Calculated properties

Within SevenNet-l3i5 (machine-learned potential), Cu$_2$Te (Cmcm) is found to have an E$_{form}$ of 0.09 eV per atom. In the lab, Cu2Te (phase not stated) shows a formation enthalpy of -41.8 kJ/mol, or -0.144 eV/atom (298.15 K).